Calculated properties

We ran PBEsol on a single Rh adatom at an Ag-substituted A-type step of Rh(111), with every second edge atom replaced by Ag (remark: the adatom is metastable, as it's lower once it enters or rearranges the surface; the added element's arrangement is assumed) and found that its ΔE(terrace → step foot) is -1.076 eV.

When Ru adatom on Ru(0001) at a B step with a triangular microfacet and Sn at every third edge site is calculated with r2SCAN+rVV10 (remark: the program warned about an electronic state; functionals disagree on its spin; the slab's magnetism may be an artefact; the added element's arrangement is assumed), the ΔE(terrace → step foot) is -0.599 eV.

We ran RPBE on a single Cu adatom at a B step (with a triangular microfacet), with Co in every second site of its edge, of Cu(111) (remark: the added element's arrangement is assumed) and found that its ΔE(terrace → step foot) is -0.579 eV.

We ran RPBE on Pt/Mo(110), single adatom at a close-packed step and found that its ΔE(terrace → step foot) is -0.267 eV.

When one adsorbed ruthenium atom at a step with a triangular microfacet (B type) on the (111) surface of iridium is calculated with PBEsol (remark: functionals disagree on its spin), the ΔE(terrace → step foot) is -1.080 eV.

When a single Al adatom at a B-type step on Al(111) with 50% In in the edge row, at every other site is calculated with PBEsol (remark: the adatom is metastable, as it's lower once it enters or rearranges the surface; the added element's arrangement is assumed), the ΔE(terrace → step foot) is -0.582 eV.